{"formula": "ordered Sn0.5Si0.5O2", "sg": "Cmmm, No. 65", "case": "+3% biaxial strain in the (001) plane", "xc": "DFT-PBE", "calculated min. direct gap [eV]": 1.707}
{"formula": "CuMnP", "sg": "P4/nmm, No. 129", "case": "-2.4% uniaxial strain along [100]", "xc": "DFT-PBE", "density of states within about 0.2 eV of the Fermi energy [states/eV per atom]": 0.313, "largest single-site spin moment (m_max) [μ_B]": 2.765, "ΔE vs. the undeformed cell [meV/atom]": 3.075, "uniaxial tensile stress (negative in compression) [GPa]": -3.052}
{"formula": "Fe3AlB", "sg": "Pm-3m, No. 221", "xc": "DFT-PBE", "remark": "doubtful: it includes the strain energy of another functional's geometry", "heat of formation [eV atom⁻¹]": -0.12}
{"formula": "HfTiSiGeO8", "sg": "I-4m2", "xc": "DFT-PBEsol", "remark": "doubtful", "average electron effective mass [m₀]": 2.84}
{"formula": "ordered Mg0.25Zn0.75Te", "sg": "Amm2, No. 38", "xc": "PET-OMat-S (machine-learned potential)", "V/N [A^3/atom]": 30.8}
{"formula": "RbAgNiF5", "sg": "Imma", "xc": "PBE+U", "largest single-site spin moment (m_max) [μ_B]": 1.810}
{"formula": "Hg4TeSeS2", "sg": "Cm, No. 8", "xc": "DFT-r2SCAN", "mean distance d_avg of the 4 nearest atoms from the Hg site [Å]": 2.675}
{"formula": "AuCuCl2", "sg": "P3m1, No. 156", "xc": "WC", "V/N [A^3/atom]": 20.5}
{"formula": "Fe2PtPd", "sg": "P4/mmm, No. 123", "case": "-3% biaxial strain in the (100) plane, other dimensions held", "xc": "DFT-PBEsol", "mean nearest-neighbor separation [Å]": 2.568, "minimum first-shell distance around Pt [Å]": 2.568, "longest Pt bond length in the first coordination shell [Å]": 2.642}
{"formula": "Hf2SnSiO8", "sg": "Immm, No. 71", "xc": "DFT-r2SCAN", "heat of formation [eV atom⁻¹]": -3.05}
{"formula": "Cd2Sn2S3Te", "sg": "Pmmm", "xc": "PET-OMat-S (machine-learned potential)", "softest optical mode frequency at q = 0 (negative if unstable) [cm-1]": -86.46}
{"formula": "LiAgH2", "sg": "Pmn21, No. 31", "xc": "DFT-PBE", "heat of formation [eV atom⁻¹]": -0.13}